Q: What does r2SCAN+rVV10 with HSE06 band edges give for C2/c Pd5B2(201) on P41212 TeO2(101) (remark: this method failed a lab check: a barrier's change between two metals on one substrate)?
A: The Schottky barrier to the conduction band is 1.87 eV and the Schottky barrier to the valence band is 2.25 eV.

Task: estimate the r2SCAN+rVV10 with HSE06 band edges result for a film of B2 VTc(100) on cubic PtP2(100) (remark: this method failed a lab check: a barrier's change between two metals on one substrate).
Answer: Schottky barrier to the conduction band 0.98 eV and Schottky barrier to the valence band 0.78 eV